[QSGW with the vertex] paraelectric SbSI (#62), on the r2SCAN+rVV10 structure: calculated smallest direct gap = 2.66 eV; vs experiment: smallest direct gap 1.88 eV (paraelectric, along c, 298 K, E parallel to c, absorption edge)
[HSE06 hybrid DFT] spinel MnFe2O4 (Fd-3m): calculated smallest direct gap = 1.64 eV
[r2SCAN0] Cs2PdSe8 (#142), on the r2SCAN+rVV10 structure: calculated smallest direct gap = 2.88 eV
[HSEsol] CuSO4·5H2O (#2): calculated smallest direct gap = 4.53 eV